Computed values

- MoO2Cl2 on pristine cubic (bixbyite) Y2O3(111), coverage 0.52 per nm², reacted: split into MoO2Cl (on O and Y) and Cl (on Y), 1 Mo-Cl bond opened: HSE06-D3//r2SCAN+rVV10 (remark: not checked against measurements; other products may be lower) reactive adsorption energy from the gas (negative if exothermic) -4.48 eV
- gas-phase ion-pair dissociation e⁻ + InCl(AsH3) → In(AsH3)⁺ + Cl⁻ + e⁻: PBE0-D3(BJ)//ωB97X-D3(BJ) (remark: not checked against measurements) thermochemical threshold energy at 0 K 6.18 eV